First-principles data

ordered Hf$_{0.5}$Zr$_{0.5}$O$_{2}$ (Pc), Si-Si pair ($\mathrm{Si_{Hf}}$–$\mathrm{Si_{Hf}}$), polar orthorhombic phase, Hf and Zr in alternate (001) planes, charge +1, spin 1/2, about C1 symmetry, nucleus: Si with 5 O at 1.68 to 1.81 Å, part of the defect, 1.81 Å from the atom with the most spin / PBEsol on HSE06 geometries (remark: a lower, rearranged state exists; the isotropic part lacks core polarization) / A$_{iso}$(²⁹Si) 26.4 MHz / ²⁹Si anisotropic HFCC A$_{aniso}$ (A∥ = A$_{iso}$ + 2A_aniso) -0.38 MHz
bixbyite yttrium(III) oxide, vacancy-Ca pair ($\mathrm{V_{O}}$–$\mathrm{Ca_{Y}}$), charge +1, on the Y site with 6 O at 2.28 Å, atom: Y with 5 O at 2.16 to 2.28 Å, 2.5 Å from the defect / r²SCAN ΔSCF (remark: such values missed their lab check, which had only other elements) / Y 3d core-level shift relative to the same site in the perfect crystal 0.46 eV / Y 3d core-level binding energy shift relative to the average over Y sites in the perfect crystal 0.44 eV / Y 3d BE shift due to initial-state effects, relative to the same lattice site in the pristine bulk 0.52 eV / final-state contribution to the Y 3d core-level shift relative to the same site in the perfect crystal -0.06 eV
the reaction AlH3(N(CH3)3)* → AlH2(N(CH3)3)* + H* on Al-terminated D023-ZrAl3(110) / rev-vdW-DF2 (remark: this method puts whole depositions too far uphill) / ΔE of reaction with adsorbates at infinite separation -0.10 eV
Mo-doped MgZnO$_{2}$ (Pmc2₁) with 3.12% of the Mg sites replaced by Mo (6.6×10²⁰ cm⁻³), ordered alloy, periodic array of neutral dopants, at the undoped r2SCAN lattice, a competing form, site symmetry m / r²SCAN (remark: not checked against measurements) / total-energy difference relative to the preferred form with 1 site symmetry 0.24 eV / mean bond distance between the molybdenum atom and its first neighbours 2.099 Å / minimum nearest-neighbour distance of Mo 2.045 Å / largest distance from Mo to a nearest neighbor 2.252 Å / deviation of the molybdenum position from the ideal site 0.31 Å / net magnetisation per impurity atom 3.54 μB
adsorbate-free GaAs(111)A in its (2×2) phase, reaction Ga(CH3)3(g) → Ga(CH3)2* + CH3* (dissociative adsorption; Ga(CH3)2 goes to the As atom and CH3 to the Ga atom) at two bonded surface atoms (bare Ga and bare As), surface cell area 1.66 nm² / r²SCAN+rVV10 / transition-state interatomic distance of the Ga–As bond made in the reaction 2.51 Å / transition-state interatomic distance of the C–Ga bond made in the reaction 2.12 Å / TS bond length of the Ga–C bond that is cleaved 2.39 Å / lower bound on ν$_{imag}$ at the transition state 35 cm-1
a single Zr adatom at an A step (with a square microfacet) of Hf(0001) / transition-state theory on PBEsol (remark: the same calculation in r2SCAN+rVV10 missed its lab check on barriers; the prefactor is assumed, and may be tenfold off) / rate constant k(25 °C) per path for descent of the step by hopping 1.4e-17 s⁻¹ / rate constant k(100 °C) per path for descent of the step by hopping 1.1e-11 s⁻¹ / rate constant k(250 °C) per path for descent of the step by hopping 6e-05 s⁻¹ / rate constant k(400 °C) per path for descent of the step by hopping 0.32 s⁻¹
gas-phase dissociative ionization e⁻ + Mn(OH)(Me-amd) → Mn(Me-amd) + OH⁺ + 2 e⁻, Me-amd: N,N'-dimethylacetamidinato / B2GP-PLYP-D3(BJ)//ωB97X-D3(BJ) (remark: not checked against measurements) / thermochemical threshold at 0 K 17.35 eV
amorphous indium-zinc oxide (1:2 In:Zn), O atom (bonded to 2 In and 2 Zn; 3.23 Å from the defect) at interstitial H (charge -1; as H on metal; nearest metals Zn at 1.6 Å, In at 2.2 Å, Zn at 2.4 Å, In at 3.1 Å and Zn at 3.1 Å) / LAK on r²SCAN geometries (remark: such values missed their lab check; a learned potential made the glass; usually not the lowest form at this charge) / ¹⁷O C_Q 2.47 MHz
molybdenum (Mo) (Im-3m), cleavage fracture on a (100) plane decorated with S_Mo substitutional defects, Γ_S = 2.52 nm⁻² (1 per 4 primitive 2D cells), cell charge q = 0, cleaved between atomic planes spaced by 1.58 Å / r²SCAN (remark: not checked against measurements; r2SCAN probably overstates the clean faces' magnetism) / change in rigid work of separation per S atom relative to the pure crystal -3.01 eV / σ$_{max}$ of the rigid traction–separation curve 37.3 GPa / relative change in peak traction with respect to the pure crystal -12.9 %
amorphous Si$_{2}$N$_{2}$O with 1.7 × 10¹⁴ NH$_{2}$/cm², 3.4 × 10¹⁴ OH/cm² and 3.4 × 10¹⁴ NH/cm², etch step (*NH)2(*O)Si(OH) + HCl(g) → (*NH)2SiCl(OH) + *OH (HCl breaking the Si-O back bond), Si center, neighbors before reaction O (1.62 Å), O (1.66 Å), N (1.70 Å) and N (1.73 Å), scission of the 1.66 Å bond, 1.18 nm² cell / RPBE//r²SCAN+rVV10 (remark: r2SCAN+rVV10 missed its lab check on barriers; a higher saddle may lie on the way; its edge-sharing tetrahedra may be unusually reactive; one patch of a glass that a learned potential made; one site of one small amorphous model; the saddle covers only a later part of the step; the surface is metastable, as it has a lower form) / energy of the transition state with respect to the infinitely separated reactants 1.51 eV
an O vacancy with added F near the interface of amorphous ZrO2 on amorphous Al2O3, 5.2 Å into the amorphous Al2O3 from interface 1 / HSE06 (remark: one site in one model; a metastable level; the glass itself may hold the carrier; a nearby site is lower; a lower state of another sort isn't counted; this method missed its lab check) / +2/+1 trap level above the valence band edge of amorphous ZrO$_{2}$ 0.73 eV
Al$_{2}$Sc (Fd-3m), vacancy-O pair ($\mathrm{V_{Al}}$–$\mathrm{O_{i}}$) / GGA-PBEsol (remark: not checked against measurements) / formation energy relative to the most stable O site in the extreme Al-rich limit, where a native defect has zero formation energy 1.56 eV / formation energy relative to the most stable O site in the extreme Sc-rich limit, where a native defect has zero formation energy 0.61 eV / formation energy above that of the most favorable O site, for chemical potentials at the middle of their allowed range 1.08 eV
a free-standing (101) film of 6 cation layers cut from tetragonal (P42/nmc) ZrO2, indexed on a 3.6 × 3.6 × 5.2 Å cell, bare, doped with 1 Mg for Zr and 1 O vacancy per 45 Å² cell, dopants in the outermost cation layer / r²SCAN+rVV10 (remark: not checked against measurements) / solution energy of Mg taking up rock-salt MgO and giving off monoclinic ZrO$_{2}$ 0.303 eV per Mg / Δ(E$_{vac}$,near − E$_{vac}$,far) on doping (faces near to and far from the dopants) -0.22 eV
the reaction Ir(C2H4)2(acac)* + O* → Ir(C2H4)2* + CH3C(O)2CHC(CH3)O* on Ir(100), acac: acetylacetonate / rev-vdW-DF2 (remark: this method missed its lab check; the path may rise further; only an estimate, as no saddle converged) / activation barrier from reactants adsorbed at infinite separation 0.94 eV
Ru(CH$_{2}$CHCHCH$_{2}$)(CO)$_{2}$ + H$_{2}$O → RuH(CH$_{2}$CHCHCH$_{2}$)(OH)(CO)$_{2}$ (gas phase, oxidative addition) / PBE0-D3(BJ)//ωB97X-D3(BJ) (remark: the same calculation in ωB97M-V missed its lab check on activation energies; part of the path wasn't followed, so the barrier may be higher) / Δ‡H at 298 K (singlet PES, referenced to separated reactants) 101.2 kJ mol⁻¹
zinc-blende InP (F-43m), Au on In's site, charge +1, spin 3/2, about Td symmetry, nucleus: P with 4 In at 2.56 Å, 10.54 Å from the atom with the most spin, mean of 12 alike / PBEsol on HSE06 geometries (remark: the ground state is unsure; a mean over unlike nuclei or directions; not a gapped ground state in this method; the isotropic part lacks core polarization; in a test radical the isotropic part was over 25% off the all-electron value) / isotropic component of the phosphorus-31 hyperfine tensor 2.90 MHz / dipolar ³¹P hyperfine coupling T (A∥ = A$_{iso}$ + 2T) 0.92 MHz
Pb segregant at the N-terminated Cu(111)/TiN(111) coincidence interface, 0.66 nm² of interface per solute atom, surface cell ratio 4:3, relative rotation 30°, residual TiN strain -2.4% / -2.4% / GGA-PBEsol (remark: the same calculation in r2SCAN missed its lab check; an idealized interface, with no sites tried inside the TiN) / solute-induced change in the work of separation per solute atom in the Rice-Wang model, solute on the Cu side after fracture (negative = embrittling) -2.32 eV
amorphous In-Ga oxide (In:Ga = 2:1), O atom (of a hydroxyl; neighbours In at 2.13 Å (which has 6 O), In at 2.29 Å (6 O), In at 2.31 Å (5 O); H at 0.989 Å; 0.99 Å from the defect) at interstitial H (charge +1; as a hydroxyl; nearest metals In at 2.3 Å, In at 2.6 Å, In at 2.7 Å, In at 2.7 Å and Ga at 3.0 Å), 1 eV broadening, energy scale calibrated to ZnO's measured peak / r²SCAN with half a core hole (remark: not checked against measurements; a learned potential made the glass) / oxygen K-edge photoabsorption cross section at peak 1 of 5 0.76 Mb / absolute height of the 2nd of 5 peaks in the oxygen K-edge absorption spectrum 0.85 Mb / O K-edge XAS peak height (absolute cross section, 3rd of 5 peaks) 0.99 Mb / maximum cross-section of the 4th of 5 peaks in the O K-edge absorption spectrum 1.18 Mb / maximum cross-section of the 5th of 5 peaks in the O K-edge absorption spectrum 0.63 Mb
monoclinic ZrO2 (P21/c), Mg on Zr's site next to Nb on Zr's site, charge -1, atom: Mg with 7 O at 2.08 to 2.48 Å, part of the defect / r²SCAN / ground-state Bader charge of Mg 1.72 e
(101)-oriented alpha-cristobalite SiO$_{2}$ with 4.9 Q3 Si-OH surface sites per nm², band of the O-H stretch of hydrogen-bonded OH bonded to Si (one mode per cell) at the reacting site before the step Zn-O-H* + HfCl4 → Zn-O-HfCl3* + HCl (earlier: ZnMe2 binds at O-H and loses Me as CH4, then H2O replaces the grafted group's Me with OH, releasing CH4), 1.6 nm² supercell / rev-vdW-DF2 / average length of the bonds undergoing the stretching vibration 1.013 Å
amorphous indium gallium zinc oxide with an atomic ratio of In:Ga:Zn = 1:2:1, Zn atom (bonded to 4 O; 2.40 Å from the defect) at interstitial H (charge -1; as a hydroxyl; nearest metals Zn at 2.3 Å, Zn at 2.4 Å, Zn at 2.6 Å, Ga at 2.8 Å and Ga at 3.5 Å) / r²SCAN (remark: not checked against measurements; a learned potential made the glass; metals trap two of the electrons, and in HSE06 such forms are almost never as stable as charge +1; includes a lasting rearrangement of the glass; without the cell's charged background, about 0.2 eV higher per unit of positive charge; with the core hole its sign may differ) / ΔE$_{B}$(Zn 1s, initial state) with respect to the pristine-film Zn average -0.37 eV / Zn 1s BE shift (initial state only, same atom, defective minus pristine) 0.12 eV
unmodified cobalt (0001), ordered monolayer of the carboxylic acid C7H5F9O2 (R-COOH → RCOO* + ½ H2, R = 1H,1H,2H,2H-perfluorohexyl), coverage 2.72 molecules nm⁻², 1 per surface cell / r²SCAN+rVV10 on rev-vdW-DF2 geometries (remark: not checked against measurements) / reaction energy per molecule relative to the uncoated surface and gas-phase molecules (negative = favorable) -1.46 eV / work function of the unfunctionalized surface 5.10 eV
carbon (C) (Fd-3m), O_C at a 60-degree perfect dislocation, Burgers vector 1/2⟨110⟩, line along ⟨110⟩, glide plane (111), core structure: glide set, with a 5/7 ring and its core atoms paired along the line, one defect per 10.1 Å of line / r²SCAN (remark: this method missed its lab check in Si) / dislocation binding energy of the defect with charge 0, positive if attractive 4.56 eV / dislocation binding energy of the defect with charge +1, positive if attractive 4.05 eV / dislocation binding energy of the defect with charge -1, positive if attractive 5.33 eV
alpha-aluminium oxide, Be at the Al position, charge 0, C1 but nearly C3 symmetry, atom: the defect's Be, with 3 O as neighbours / r²SCAN (remark: a nearby empty level may soften the modes too much) / maximum eigenvalue of the atom's 3×3 on-site Hessian block (all other atoms frozen) 19.4 eV/Å² / middle eigenvalue of the on-site force-constant matrix with all other atoms held fixed 17.7 eV/Å² / self-force constant along the softest principal axis with the rest of the lattice frozen 4.81 eV/Å²
2H-molybdenum(IV) selenide, Pt interstitial / DD-RSH-CAM / nearest-neighbor Pt-Se distance (charge state 0) 2.32 Å
otherwise H-terminated Si(111), band of the twist of SiH2 bonded to two Si (mixed with the rock of SiH3 bonded to Si; one mode per cell) at the reacting site after the step Si2H6(g) → Si2H5* + H* (at two neighbouring top atoms (bare Si and bare Si)), 1.2 nm² supercell / rev-vdW-DF2 (remark: not checked against measurements; the product may have lower forms) / integrated IR absorption intensity per cell, polarised along the surface normal 0.8 km/mol
gas-phase protolysis Ta((CH3)3CN)(N(CH3)2)3 + N2H4 → Ta((CH3)3CN)(N(CH3)2)2(NH2NH) + HN(CH3)2 / ωB97M-V//ωB97X-D3(BJ) (remark: this method missed its lab check on activation energies) / Δ‡H at 298 K (singlet PES, referenced to separated reactants) 3.5 kJ mol⁻¹
Cu-decorated Σ19 (331)[1-10] symmetric tilt GB in face-centred cubic Al, at interstitial sites, 2.88 atoms nm⁻² of solute / r²SCAN + Landauer transport (remark: this method missed its lab check on pure metals' clean boundaries; may not be converged) / solute-induced increase in specific grain boundary resistance 0.056 fΩ m² / specific resistance (resistance × area) 0.429 fΩ m² / mean probability of electron backscattering at the interface 37.1 % / Landauer conductance divided by cross-sectional area 0.8642 ×10¹⁵ S/m²
gas-phase dissociation PdMe2(PMe3)⁺ (rearranged) → PdMe2⁺ + PMe3 / ωB97M-V//ωB97X-D3(BJ) (remark: not checked against measurements) / dissociation energy D_0 4.03 eV
amorphous indium-gallium oxide (1:2 In:Ga), In atom (with a share of the trapped electrons; neighbours O at 2.11, 2.13, 2.15, 2.56 and 2.64 Å; nearest metal Ga at 2.71 Å; 1.66 Å from the defect) at an O vacancy (charge 0; the missing O was bonded to 1 In and 2 Ga; nearest metals Ga at 1.6 Å, In at 1.7 Å, Ga at 1.9 Å, Ga at 3.0 Å and Ga at 3.4 Å) / r²SCAN (remark: not checked against measurements; a learned potential made the glass; with the core hole its sign may differ) / ΔE$_{B}$(In 1s, initial state) with respect to the pristine-film In average 0.52 eV / In 1s BE shift (initial state only, same atom, defective minus pristine) 0.23 eV
hydroxylated hexagonal La$_{2}$O$_{3}$(0001) (10.0 OH/nm²), N atom (in C6H17N2OZr; bonded to 2 C and Zr; one of 2 alike) of the adsorbed product of the step O-Zr(NEtMe)3* + H2O → O-Zr(NEtMe)2(OH)* + HNEtMe (earlier: Zr(NEtMe)4 binds at O-H and loses NEtMe as HNEtMe), coverage = 0.83/nm2 / r²SCAN ΔSCF on r²SCAN+rVV10 geometries (remark: not checked against measurements; one of several forms of this termination; the surface is metastable, as it has a lower form; the product may have lower forms) / initial-state part of the N 1s shift (relative to N bonded to 2 C and Zr in gaseous Zr(NEtMe)4) -0.88 eV
Ga-on-As substitution close to the Al$_{2}$O$_{3}$/In$_{0.5}$Ga$_{0.5}$As(001) interface, In$_{0.5}$Ga$_{0.5}$As cation-terminated, in In$_{0.5}$Ga$_{0.5}$As, 7.9 Å from Al$_{2}$O$_{3}$/In$_{0.5}$Ga$_{0.5}$As interface 2, lower cation-terminated In$_{0.5}$Ga$_{0.5}$As(001) face, site coordinated by 2 Ga and 2 In / r²SCAN (remark: one site in one model; not converged with the cell's size; the same calculation in HSE06 missed its lab check) / effective correlation energy U (negative for negative-U behavior), charge state +1 0.23 eV